crystal; space group; theory; volume [Å³ per atom]
AlGe2Sb; I-42d; r2SCAN+rVV10; 26.1
MnCoSi2 (manganese cobalt silicide); P2_1; r²SCAN; 11.1
Zr4Co2N (zirconium cobalt nitride); Fd-3m; PBEsol; 15.5
intermetallic MgZrBi; P4/nmm; r2SCAN+rVV10; 24.1